{"compound": "cubic Zr2MoRh", "space_group": "No. 225", "system": "neutral Mo_Rh, 32-atom supercell, elemental reference states", "method": "optB86b-vdW", "remark": "doubtful: it includes the strain energy of another functional's geometry", "E_form [eV]": 2.05}
{"compound": "cubic Ba2MgUO6", "space_group": "No. 225", "system": "N_O, substituted fraction x = 1/18", "method": "vdW-DF2", "total spin magnetic moment of the cell [μB]": 1, "maximum site-projected spin moment [μB]": 0.304}